low-density amorphous structure of InGaZnO4 at 5.24 grams per cubic centimetre, Zn atom (bonded to 4 O; 3.34 Å from the defect) at an O vacancy (charge 0; the missing O was bonded to 2 In and 2 Zn; nearest metals In at 1.5 Å, Zn at 2.3 Å, In at 2.3 Å, Zn at 3.3 Å and Ga at 3.4 Å) | LAK on r2SCAN geometries (remark: such values missed their lab check; a learned potential made the glass; the sign means little, as η is near 1) | QCC C_Q for Zn-67: -29.2 MHz